Simulation summary

BaPdSn3 (space group I4mm) by r²SCAN => volume-normalized absorption cross section of a small nanosphere in water (400–700 nm) 15 μm²/μm³, volume-normalized absorption cross section of a small nanosphere in water (700–1350 nm) 6.0 μm²/μm³